## bare C54-TiSi2(001), surface Ti atom (bonded to H and 8 Si, and to Si of the adsorbate; level with the adsorbate-free surface's top heavy atom) beside reacted SiH2Cl2 (split into SiH2 (on Si and Ti) and 2 × Cl (on Ti)), coverage 0.64 per nm²
r2SCAN ΔSCF on r2SCAN+rVV10 geometries results
remark: its lab check passed, but had no case like this; the thin slab distorts; the surface is metastable, as it has a lower form; other products may be lower
Ti 2p3/2 relative binding energy (substrate line set to zero): 0.48 eV
Ti 2p3/2 initial-state shift vs. the substrate line: 0.78 eV
final-state term of ΔE_B(Ti 2p3/2) relative to the substrate peak: -0.30 eV

## CH2CCHC(CH2)O* + O* → CH2C(O)CHCCH* + OH* on Mo(110)
harmonic transition-state theory on optB88-vdW//rev-vdW-DF2 results
remark: the same calculation in rev-vdW-DF2 missed its lab check on barriers
base-10 logarithm of the per-site reverse rate constant in s⁻¹ at 300 °C and unit coverages: 6.2

## β-Si3N4(0001) surface with 6.0 NH2 and 6.0 NH groups per nm², N atom (in F4H3MoN2; bonded to 2 H and N; donating an H bond to F) of the adsorbed product of the step N-MoF5* + N2H4 → N-MoF4(NHNH2)* + HF (earlier: MoF6 binds at N-H and loses F as HF), areal coverage of 0.67 per square nanometer
HSE06 ΔSCF on r2SCAN+rVV10 geometries results
remark: not checked against measurements; the product may have lower forms
N 1s core-level shift (CLS) from the line of N with bonds to 2 H and to N in gas-phase N2H4: -2.39 eV

## antipolar Pbca ZrO2 (211) slab in vacuum (5 cation layers), indices based on a 10.1 × 5.3 × 5.1 Å unit cell, +3% in-plane biaxial strain, no adsorbates
r2SCAN+rVV10 results
remark: not checked against measurements
cation sublattice layer spacing L1–L2 (L1 at the surface, both faces averaged): 2.878 Å
cation sublattice layer spacing L2–L3 (L1 at the surface, both faces averaged): 2.833 Å

## bare amorphous InGaZnO4, surface Ga atom (bonded to 4 O, and to N of the adsorbate; 1.7 Å below the adsorbate-free surface's top heavy atom) beside intact adsorbed ZrCp(NMe2)3, coverage 0.86 per nm²
HSE06 ΔSCF on r2SCAN+rVV10 geometries results
remark: its lab check passed, but had no case like this; one small patch, and a learned potential made the glass; at best metastable, as a reacted form is lower
Ga 2p3/2 relative binding energy (substrate line set to zero): -0.22 eV

## amorphous In-Ga-Zn oxide (In:Ga:Zn = 1:1:2), O atom (neighbours Ga at 1.92 Å (which has 6 O), In at 2.01 Å (5 O), In at 2.28 Å (6 O); 2.87 Å from the defect) at an O vacancy holding one H (charge +1; as H on metal; the missing O was bonded to 1 In, 1 Ga and 2 Zn; nearest metals Zn at 1.9 Å, Zn at 1.9 Å, In at 2.3 Å, Ga at 2.9 Å and Ga at 3.6 Å)
LAK ΔSCF on r2SCAN geometries results
remark: not checked against measurements; a learned potential made the glass; without the cell's charged background, about 0.2 eV higher per unit of positive charge
XPS chemical shift ΔE_b of the O 1s level relative to its mean in the defect-free film: -0.94 eV

## Rh(CH2CHCH2)2* fragmentation step giving Rh(CH2CHCH2)* + CH2CHCH2* on an Rh(111) slab
harmonic transition-state theory on r2SCAN+rVV10//rev-vdW-DF2 results
remark: the same calculation in rev-vdW-DF2 missed its lab check on barriers; the slab's lower magnetic state isn't used
log10 of the forward rate constant in s⁻¹ at 200 °C: 9.5
log10 of the forward rate constant in s⁻¹ at 300 °C: 10.1
log10 of the forward rate constant in s⁻¹ at 400 °C: 10.6
base-10 logarithm of the per-site reverse rate constant in s⁻¹ at 300 °C and unit coverages: 8.1

## fluorinated monoclinic HfO2(-111) surface at a F coverage of 18.3 nm⁻², ligand transfer F* + TiCl4 → Cl* + TiFCl3, which hands Cl to a top Hf atom (originally bonded to 5 F and 3 O; already with 1 Cl in place of as many F), 1.31 nm² surface cell
rev-vdW-DF2//r2SCAN+rVV10 results
remark: r2SCAN+rVV10 missed its lab check on barriers; the ligand ends on another atom; the saddle may be that of another motion; the starting surface has a lower form; the surface is metastable, as it has a lower form
overall energy barrier, desorption included (largest energy rise from any state to any later state): 0.35 eV

## 2×1-reconstructed Si(100) slab with both atoms of every dimer singly H-terminated, Cl atom (in Cl3In; bonded to In; one of 2 alike) of reacted InCl3 (inserted into a surface Si-Si bond), areal coverage of 0.85 per square nanometer
HSE06 ΔSCF on r2SCAN+rVV10 geometries results
remark: not checked against measurements; other products may be lower
Cl 2p3/2 core-level shift (CLS) from the line of Cl bound to In in gas-phase InCl3: -3.23 eV

## hydrogen-passivated germanium (110) surface outside the reaction site, reaction Cl* + H* → HCl(g) (recombinative desorption) at two bonded surface atoms (Ge-Cl and Ge-H), 1.36 nm² surface cell
HSE06-D3(BJ)//r2SCAN+rVV10 with a CCSD(T) cluster correction results
remark: r2SCAN+rVV10 missed its lab check on barriers
activation barrier: 2.21 eV
backward barrier from the adsorbed products: 0.35 eV
overall activation energy, largest rise from any state to a later one, with desorption included: 2.21 eV

## wurtzite gallium mononitride, magnesium substitutional on gallium, charge 0, spin 1/2, about C1 symmetry, nucleus: Ga with 4 N at 1.91 to 1.96 Å, 3.8 Å from the atom with the most spin, mean of 2 alike
HSE results
remark: may not be the lowest state of this charge; the cell is far too small for this state; the isotropic part lacks core polarization
⁶⁹Ga isotropic hyperfine coupling: -24.7 MHz
b(⁶⁹Ga) (axial hf term, A∥ = a + 2b): 1.14 MHz

## SiI3CH3 adsorbed on Si-terminated TiSi(210) (axes b < c < a)
rev-vdW-DF2 results
remark: an adsorbate has partly split; some starts fell apart, so it may be short-lived
shortest Si_ads–Si_surf distance: 2.44 Å
shortest I-Ti distance (adsorbate I, surface Ti): 2.86 Å
shortest I-Si distance (adsorbate I, surface Si): 3.13 Å
carbon–hydrogen bond length in the adsorbate: 1.10 Å
carbon–silicon bond length in the adsorbate: 1.90 Å
d_max(Si-I) within the adsorbate: 2.97 Å

## clean tungsten (110) surface, pentakis(dimethylamido)tantalum adsorbed on a full inhibitor layer of acetylacetone (enol) (bound by Hacac → C5H7O2* + ½ H2; 2.7 per nm²), less one molecule per cell,, 1.48 nm² supercell
rev-vdW-DF2//r2SCAN+rVV10 results
remark: not checked against measurements
energy of molecular adsorption, with negative values meaning bound: -0.90 eV

## amorphous phase of In-Ga-Zn-O with 2:1:1 cation stoichiometry, O atom (neighbours Zn at 1.87 Å (which has 4 O), Ga at 1.95 Å (5 O), Zn at 2.07 Å (4 O), In at 2.28 Å (5 O); 2.17 Å from the defect) at an O vacancy (charge +2; the missing O was bonded to 1 In, 1 Ga and 2 Zn; nearest metals Zn at 1.9 Å, Ga at 2.0 Å, In at 2.0 Å, Zn at 2.7 Å and Zn at 3.7 Å)
HSE06 ΔSCF on r2SCAN geometries results
remark: not checked against measurements; a learned potential made the glass; includes a lasting rearrangement of the glass; without the cell's charged background, about 0.2 eV higher per unit of positive charge
XPS chemical shift ΔE_b of the O 1s level relative to its mean in the defect-free film: 0.32 eV

## Si0.5Ge0.5(100)-(2×1), with one F on each dimer atom, etch step F2(g) → F (on a further Ge) + F (on its neighbour Ge and a further Ge), with the surface's Ge-Ge parted (the first reaction of F2 near the Si-Ge back bond of (*Ge)2SiF2; once the site has reacted with 1 F2), at a site where one Ge atom starts bonded to Si at 2.37, Ge at 2.43, Ge at 2.44, Ge at 2.44 Å, 1.22 nm² cell
r2SCAN+rVV10 results
remark: one random arrangement of the alloy
F-F interatomic distance at the saddle point, a bond the reaction breaks: 1.42 Å
ω_imag at the TS, lower bound on its absolute value: 80 cm-1

## gas-phase dissociation BMeCl2⁻ → BMeCl⁻ + Cl
ωB97M-V//ωB97X-D3(BJ) results
remark: not checked against measurements; the ion is at best metastable
dissociation energy (T = 0 K): 4.56 eV

## C-substituted anatase TiO2 (1 C on Ti sites per 8 formula units), stress-free, space group P1, the ideal anatase cell's axes a ≤ b
GGA-PBEsol results
remark: the same calculation in PBEsol on the r2SCAN+rVV10 structure missed its lab check
optical dielectric constant ε_opt (E ∥ a): 6.10
bb component of the electronic dielectric tensor: 5.51
electronic (ion-clamped) permittivity along c: 5.48

## a-Al2O3 with OH coverage of 7.2 nm⁻², O atom (in CH3O3S; bonded to S; accepting an H bond from O; one of 2 alike) of reacted MeSO3H (split into CH3O3S (on Al) and H (on O)), areal coverage of 0.90 per square nanometer
HSE06 ΔSCF on r2SCAN+rVV10 geometries results
remark: its lab check passed, but had no case like this; one small patch, and a learned potential made the glass; the surface is metastable, as it has a lower form; other products may be lower
O 1s binding energy (referenced to the vacuum level of the adsorbate-free surface, calibrated to one measured line): 537.40 eV
O 1s relative binding energy (substrate line set to zero): 1.41 eV

## gas-phase reaction La(Me-amd)3 → La(Me-amd)2 + Me-amd, Me-amd: N,N'-dimethylacetamidinato
PBE0-D3(BJ) results
remark: not checked against measurements
bond dissociation enthalpy at 298 K: 430.1 kJ mol⁻¹
entropy of reaction at 298 K and 1 bar: 170 J/(mol K)

## TiO2 (rutile), (110) film strained 50% of the way to the lattice of SnO2, space group Ima2, the ideal rutile cell's axes a ≤ b
r2SCAN+rVV10 results
remark: not checked against measurements; undoped rutile TiO2 comes out much too soft
average a-axis polar displacement of titanium atoms: 0.000 Å
mean polar displacement Δ_Ti along b: 0.000 Å
average Ti polar off-centering along c: 0.117 Å

## CH2CHCHCH2* + O* → CH2CHCCH2* + OH* on Ir(111)
harmonic transition-state theory on RPBE//rev-vdW-DF2 results
remark: a lower path, on which other bonds change too, may exist
log10 of the site-normalized forward rate constant in s⁻¹ at unit coverages, 200 °C: -3.0
log10 of the site-normalized forward rate constant in s⁻¹ at unit coverages, 300 °C: -0.2
log10 of the site-normalized forward rate constant in s⁻¹ at unit coverages, 400 °C: 1.8
base-10 logarithm of the per-site reverse rate constant in s⁻¹ at 300 °C and unit coverages: -1.3

## gaseous InCl3(NH3), name: amminetrichloroindium
binary-encounter-Bethe (BEB) theory on Hartree-Fock orbitals with an ωB97M-V threshold results
remark: not checked against measurements
electron-impact TICS at 12 eV: 0.290 Å²
electron-impact TICS at 15 eV: 2.40 Å²
electron-impact TICS at 20 eV: 6.08 Å²
electron-impact TICS at 30 eV: 10.9 Å²
electron-impact TICS at 50 eV: 15.0 Å²
electron-impact TICS at 70 eV: 15.9 Å²

## pair of neutral Na and Au atoms in vacuum, energetically lowest electronic state obtained
scalar-relativistic r2SCAN results
HOMO eigenvalue at an interatomic distance of 0.25 Å: -2.44 eV
HOMO eigenvalue at an interatomic distance of 0.3 Å: -3.01 eV
HOMO eigenvalue at an interatomic distance of 0.35 Å: -3.67 eV
HOMO eigenvalue at an interatomic distance of 0.4 Å: -4.04 eV
HOMO eigenvalue at an interatomic distance of 0.45 Å: -4.29 eV
HOMO eigenvalue at an interatomic distance of 0.5 Å: -5.12 eV

## beta-gallium sesquioxide (#12), argon interstitial defect, Δμ_i = 0 for all elements, relative to the elemental phases
HSE results
remark: a lower state may be missing; the guest may have taken a host atom's site; not checked against measurements
defect formation energy with E_F halfway between the VBM and CBM: 6.74 eV
preferred defect charge q with the electron chemical potential at mid-gap: 2 e
energy of formation for net charge +2 with the electron chemical potential at the VBM: 2.52 eV